First-principles data

rev-vdW-DF2 predicts that the dissociation of adsorbed NH₃ into adsorbed NH₂ and H on NH-precovered Ir(111) (5.8 NH per nm²) (surface cell area 1.03 nm²) has a N-H distance in the transition state (breaking bond) of 1.64 Å, a magnitude of the transition state's imaginary frequency (rigid slab) of 527 cm-1, a net Bader charge on the adsorbate in the transition state of -0.17 e and a zero-point correction to the forward barrier of -0.21 eV. r2SCAN+rVV10 predicts that the removal of one surface atom as SiF(g) on silicon (111) surface, fully hydrogen-terminated with one H per top Si atom, after adsorbing 0.9 HF per nm² (1.15 nm² surface cell) (remark: not checked against measurements; a rebuilt layer, which a real surface needn't reach; an upper bound) has a removal energy (at the easiest site found, with any ligands taken from the surface) of 6.42 eV. transition-state theory on rev-vdW-DF2//r2SCAN+rVV10 gives the reaction SiMe2(nBu)(NMe2) → SiMe2(nBu)* + NMe2* (SiMe2(nBu)(NMe2) = butyl(dimethylamino)dimethylsilane) on bare TiN(100) slab (surface cell area 1.16 nm², p = 10 Pa) (remark: this method missed its lab check on sticking probabilities; crowded by its periodic images; the product can fall back, so it assumes a further step that takes 1 s; with estimated vibrations) a log10 of the net rate per site in s⁻¹, ignoring competing reactions (150 °C) of -13.4, a log10 of the net rate per site in s⁻¹, ignoring competing reactions (250 °C) of -14.2, a log10 of the net rate per site in s⁻¹, ignoring competing reactions (350 °C) of -14.8 and a log10 of the net rate per site in s⁻¹, ignoring competing reactions (450 °C) of -15.1. LAK + a wind-force scattering model gives the hop of a single Ni impurity into an adjacent Ta vacancy in Ta [Im3̄m] (d = 2.86 Å, Δ(x, y, z) = (0.5, 0.5, 0.5) in fractional coordinates) (remark: the same calculation in r2SCAN missed its lab check; its sign is often wrong in transition metals) an electron-wind coefficient K, the wind's effective charge times the resistivity (negative if pushed along the electron flow) (current along the jump) of 48 μΩ cm. harmonic transition-state theory on optB88-vdW//rev-vdW-DF2 gives SiH₃F_ads → SiH₃_ads + F_ads on silicon-terminated NiSi₂(111) (remark: the same calculation in rev-vdW-DF2 missed its lab check on barriers) a log10 of the forward rate constant in s⁻¹ (200 °C) of 2.0, a log10 of the forward rate constant in s⁻¹ (300 °C) of 3.7, a log10 of the forward rate constant in s⁻¹ (400 °C) of 4.9, a log10 of the backward rate constant in s⁻¹ (300 °C, per site at unit coverages) of -3.1 and a log10 of the reaction probability per collision from the gas (300 °C) of -8.8. a mean-field microkinetic model on optB88-vdW//rev-vdW-DF2 (worse than guessing on published processes) predicts that thermal ALD of RuAl on Al-terminated RuAl(100) from Ru(acac)3, then AlH(CH3)2 (doses: 10 Pa for 2 s then 100 Pa for 10 s, with 5 s purges, acac: acetylacetonate) (remark: this model missed its lab check; the model has no sink for the precursor's carbon, so any that stays limits growth; saturation is unsure, as dense layers rebuild the surface; no growth of RuAl, with solid Al2O3 favoured; that may be false, as this functional puts deposition too far uphill; not yet steady) has a net Al growth per cycle (200 °C) of 0.061 atoms/nm² and a net Ru growth per cycle (200 °C) of 0.019 atoms/nm². r2SCAN-D4//ωB97X-D3(BJ) predicts that the Cl-loss channel forming GaClBr⁻ in DEA to gaseous GaCl₂Br (remark: not checked against measurements) has a thermochemical threshold energy at 0 K of 1.06 eV. ωB97M-V//r2SCAN+rVV10 gives the reaction Hf(NMe2)2* + Cl* + HNMe2(g) → Hf(NMe2)3* + HCl(g) at a top Hf atom (originally bonded to 4 O and 3 Cl) on chlorinated monoclinic HfO2(-111), with 9.2 Cl per nm² (1.31 nm² cell) (remark: not checked against measurements; includes the strain of a crowded layer; may include a rearrangement of the surface) a reaction energy of the ligand's uptake of 1.49 eV. HSE06 hybrid DFT gives an Ar interstitial in 2H-WSe₂ a distance from the Ar atom to its nearest neighbour, Se (charge 0) of 2.76 Å. r2SCAN+rVV10 gives the reaction GaCl* + F* + HCl(g) → GaCl2* + HF(g) at a top Ga atom (originally bonded to 5 F) on a-GaF₃ (1.39 nm² surface cell) (remark: not checked against measurements; a state may be metastable; one site of one small amorphous model) a reaction energy of the ligand's uptake of -0.11 eV. LAK on r2SCAN geometries predicts that an In atom (bonded to 6 O; 3.34 Å from the defect) at an O vacancy holding one H (charge -1; as H on metal; the missing O was bonded to 3 In and 1 Ga; nearest metals Ga at 1.6 Å, In at 2.2 Å, In at 2.4 Å, In at 2.5 Å and Ga at 3.4 Å) in amorphous In-Ga-Zn oxide (In:Ga:Zn = 2:1:2) (remark: such values missed their lab check, which had only other elements; a learned potential made the glass; the structure isn't a minimum in HSE06; it may ionize in a larger cell; metals trap two of the electrons, and in HSE06 such forms are almost never as stable as charge +1) has a quadrupole coupling C_Q of ¹¹⁵In of -64 MHz. HSE06//r2SCAN+rVV10 predicts that the removal of one surface atom as H2O(g) on hydroxylated (0001) surface of α-quartz SiO₂, initially with 9.7 geminal silanol groups nm⁻², after adsorbing 1.4 HCl nm⁻² (1.44 nm² surface cell) (remark: not checked against measurements; an upper bound) has a removal energy (at the easiest site found, with any ligands taken from the surface) of 0.72 eV. ωB97M-V/SMD//B3LYP-D4 gives neutral In–As bond hydrolysis in In(OH)₂(H₂O)–AsH₂ (InAs cluster model) in water (3 extra explicit H2O, pure water, hydrolysis reaction) (remark: this method missed its lab check; the change with temperature is unreliable; the metal has fewer neighbors than in many solids, so may react far more easily than its film; the metal may hold too few waters; ωB97M-V's barriers on metals are below measured ones) a Gibbs energy barrier at 80 °C (largest rise from the reactants or any minimum reached first) of 108.4 kJ/mol, a log10 of the Eyring rate per bond in s⁻¹ (80 °C, in pure water) of -3.2, a Gibbs energy barrier at 160 °C (largest rise from the reactants or any minimum reached first) of 123.9 kJ/mol and a log10 of the Eyring rate per bond in s⁻¹ (160 °C, in pure water) of -2.0. ωB97M-V//ωB97X-D3(BJ) gives gaseous ZrH3Cl (name: chlorotrihydridozirconium) a H 1s share of the orbital emptied by vertical ionization of 62 %, a Zr 4d share of the orbital emptied by vertical ionization of 29 % and a root-mean-square radius of the orbital emptied by vertical ionization of 1.8 Å. r2SCAN+rVV10 predicts that the reaction Si-O + HCl → Si-Cl + H-O of one molecule with one Si-O bond in H-free amorphous silicon oxycarbide with 9 at.% C (Si₄₂C₁₀O₆₄ model) (for one 1.65 Å Si–O bond selected for low transition-state energy, attacked Si coordinated by 3 O and 1 C, leaving O by 2 Si, Si–O–Si angle 92°) (remark: this method missed its lab check on reaction energies; the glass is a bond-switching model) has a free energy of reaction (each gas at 1 bar, 25 °C) of 0.19 eV, a free energy of reaction (each gas at 1 bar, 400 °C) of 0.74 eV and a free energy of reaction (each gas at 1 bar, 900 °C) of 1.45 eV. ωB97M-V/SMD//B3LYP-D4 predicts that aqueous Si-O scission with HF as the etching species (Si(OH)₃-OSi(OH)₃ cluster for SiO₂) (extra explicit waters: 3, etchant: 1 M, mechanism: associative) (remark: this method missed its lab check) has an electronic energy of the product complex relative to the separated reactants of -65.8 kJ/mol.